DFT results

Q: What does r2SCAN give for the (101) scheelite ZrGeO₄ surface?
A: The molecular H₂ adsorption energy (DFT, r2SCAN) is -0.21 eV.

Task: estimate the HSE06 result for tetragonal NaCuSe (sodium copper selenide) [P4/nmm].
Answer: calculated lowest direct bandgap 1.29 eV

Q: What does r2SCAN give for orthorhombic KBePO₄ [Pna2₁]?
A: The rigidity modulus is 40 GPa and the Young's modulus E is 98 GPa.

Q: What does HSE06 give for tetragonal GaSnSbO₆ [P4₂nm]?
A: The calculated lowest direct bandgap is 3.03 eV and the calculated E_gap with SO coupling is 3.04 eV.

Task: estimate the r2SCAN result for Mg3Pd3Au2 [Pbam].
Answer: total magnetic moment per atom 0.00 μB/atom

Q: What does r2SCAN+rVV10 give for monoclinic Bi₂AsSe₂ [C2/m]?
A: The calculated lowest direct bandgap is 0.35 eV.

Task: estimate the r2SCAN+rVV10 result for trigonal InTe₂ (indium telluride) [P-3m1].
Answer: interlayer sliding barrier 3.88 meV/Å² and interlayer sliding barrier (at the harder gap if there are two) 3.88 meV/Å²

Q: What does r2SCAN give for the (10-2) surface of Ta2P4O15 [P21]?
A: The specific surface energy is 0.85 J/m².

Task: estimate the r2SCAN, against HSE06's band edges result for Ni on Pt's site in PtN2 [Pa-3].
Answer: acceptor ionisation energy (EA − EV) 1.34 eV and deepest defect level measured from the nearest band edge 1.11 eV

Q: What does r2SCAN+rVV10 give for the (10-11) facet of trigonal CaMg₂As₂ (calcium magnesium arsenide) [P-3m1]?
A: The semilocal EA is 2.19 eV and the ionization potential (semilocal DFT) is 3.74 eV.

Q: What does r2SCAN+rVV10 give for the (110) facet of tetragonal MgZn₃Te₄ (magnesium zinc telluride) [I-42m]?
A: The specific surface energy is 0.44 J/m².

Task: estimate the r2SCAN result for rhombohedral intermetallic Cu₁₇Sn₂ [R-3m].
Answer: theoretical density 8.85 g cm⁻³, decomposition energy ΔEd (compound minus competing phases) 103 meV atom⁻¹, atomisation energy per atom 3.72 eV per atom and DOS(EF) 0.35 per eV per atom